Calculated properties

1. boron thiophosphate (BPS$_4$) (space group I222), (001)-oriented surface: r2SCAN+rVV10 surface energy 0.1 J/m²
2. AlGa$_8$Ag$_{16}$B$_7$Se$_{32}$ (space group I$\bar{4}$), (100)-oriented surface: r2SCAN surface energy 0.5 J/m²
3. Hf2Mo2C3 (space group C2/m), (201) surface: r2SCAN work function 3.9 eV
4. aluminum diboride (AlB$_2$) (space group P6/mmm), (0001)-oriented surface: PBEsol surface energy 1.3 J/m²
5. Al$_2$ZnTi (space group P4/mmm), (101)-oriented surface: r2SCAN+rVV10 surface energy 2.1 J/m²
6. Pt$_2$LaSi$_2$ (space group P4/nmm), (101)-oriented surface: r2SCAN work function 3.0 eV
7. LiYNi2Ge2 (space group P-3m1): r2SCAN net moment 0.0 μB per atom
8. Pd$_4$Ni (space group I4/mmm): r2SCAN density 11.36 g/cm³, energy above competing phases 2 meV/atom, cohesive energy 4.23 eV/atom, states at Fermi level 0.95 per eV per atom